According to r2SCAN+rVV10, I-42m Cu2CdGeSe4(001) on P-4m2 AlInP2(001) [zincblende (100)] has a work of separation of 1.47 J/m², a shortest distance across of 2.23 Å and an interface dipole of -0.44 eV.